First-principles data

Q: What does r²SCAN give for GePS3 (Pc) (keeping the SnPS3 lattice)?
A: The harmonic mean of the directional hole effective masses is 1.758 m0.

Task: estimate the r²SCAN result for magnesium monoxide (+3% uniaxial deformation along [111]).
Answer: harmonic mean of the directional hole effective masses 0.887 m0

Q: What does GLLB-SC give for Mg2CdCl6 (C2/m) (remark: doubtful)?
A: The harmonic mean of the directional hole effective masses is 2.311 m0.

Task: estimate the PBE result for ordered Cd0.75Zn0.25Se (P3m1) (sheared by +1.5% between the [11-20] and [1-100] axes).
Answer: harmonic mean of the directional hole effective masses 0.199 m0, total energy per atom referenced to zero strain 0.308 meV atom⁻¹ and τ 0.229 GPa

Q: What does PBEsol+D3 give for Li2CdSnS4 (I-42m)?
A: The harmonic mean of the directional hole effective masses is 0.534 m0, the VRH shear modulus G is 15.91 GPa, the Young's modulus E in the Hill approximation is 42.71 GPa, the single-crystal elastic constant C11 is 65.65 GPa and the single-crystal elastic constant C12 is 48.65 GPa.

Task: estimate the PBEsol result for HgBe3S2Se2 (P3m1).
Answer: harmonic mean of the directional hole effective masses 0.644 m0, VRH shear modulus G 39.92 GPa, Young's modulus E in the Hill approximation 101.6 GPa, single-crystal elastic constant C11 119.6 GPa and single-crystal elastic constant C12 45.96 GPa

Q: What does PBE give for BaSnZr2O6 (Pmm2) (-3.6% biaxial strain in the (010) plane) (remark: doubtful)?
A: The harmonic mean of the directional hole effective masses is 1.489 m0 and the total energy per atom referenced to zero strain is 31.47 meV atom⁻¹.

Task: estimate the PBE result for SiSbAsO7 (P63) (pressure: 20 GPa).
Answer: harmonic mean of the directional hole effective masses 1.316 m0